Computed values

[r²SCAN] FeMnSb [#186]: formation energy = 0.1 eV per atom
[r²SCAN] Fe3K [#166]: formation energy = 0.8 eV per atom
[r2SCAN+rVV10] RbLiCu2Cl4 [I222]: formation energy = -1.4 eV per atom
[r²SCAN] Ru2CaO4 [#62]: formation energy = -1.6 eV per atom
[HSE] Mn3CaO4 [#31]: formation energy = -2.2 eV per atom
[r²SCAN] SrZr2O5 [Cmmm]: formation energy = -3.5 eV per atom
[r²SCAN] modified-fluorite RuO2: formation energy = -1.1 eV per atom [lab value: RuO2 (P42/mnm): formation enthalpy = -305 kJ/mol]
[r²SCAN] Ca6ZrO8 [Fm-3m], no spin: formation energy = -3.3 eV per atom
[r2SCAN+rVV10] TaAuSbS5 [#2]: formation energy = -0.5 eV per atom
[r²SCAN] TiZn2Sr2N4 [#164]: formation energy = -0.7 eV per atom
[r2SCAN+rVV10] Bi3W [#164]: formation energy = 0.1 eV per atom
[r2SCAN+rVV10] PtOF2 [Pnnm]: formation energy = -1.2 eV per atom
[r2SCAN+rVV10] ScSb3S6 [#31]: formation energy = -0.7 eV per atom
[r2SCAN+rVV10] Sc2Sn3N4 [P3m1], no spin: formation energy = -1.0 eV per atom
[r²SCAN] ZnWN2 [P3m1]: formation energy = -0.4 eV per atom
[r²SCAN] GeIr2O5 [Cc]: formation energy = -1.1 eV per atom
[r²SCAN] ZrKRb2SeClF4 [#44]: formation energy = -3.0 eV per atom
[r2SCAN+rVV10] BiGaHgSe [#186]: formation energy = -0.2 eV per atom
[r2SCAN+rVV10] SiP2N4S [Cc]: formation energy = -0.5 eV per atom
[r2SCAN+rVV10] MgPdSb2Te2 [P21], no spin: formation energy = -0.4 eV per atom
[r2SCAN+rVV10] PtZnAg2S4 [#14]: formation energy = -0.3 eV per atom
[r2SCAN+U] CuMgCoO3 [P21/m]: formation energy = -1.6 eV per atom
[r²SCAN] Sr2NbVO6 [I41/amd]: formation energy = -3.1 eV per atom
[r²SCAN] Mo6AlNiMg3N12 [#149]: formation energy = -0.8 eV per atom
[r2SCAN+rVV10] Ge2Se3 [#12], no spin: formation energy = -0.3 eV per atom
[r2SCAN+U] FePtInO5 [R3m]: formation energy = -1.3 eV per atom
[r2SCAN+rVV10] AsTeO4Br [#2]: formation energy = -1.0 eV per atom
[r2SCAN+rVV10] AlCuBi2S5 [#62]: formation energy = -0.7 eV per atom
[r2SCAN+rVV10] PtTi3P2 [#51]: formation energy = -1.1 eV per atom
[r²SCAN] Ir2ScTh [#225]: formation energy = -0.8 eV per atom
[r²SCAN] MgMn7H6 [Fm-3m]: formation energy = 0.0 eV per atom
[r²SCAN] V8AlN9 [#166]: formation energy = -1.3 eV per atom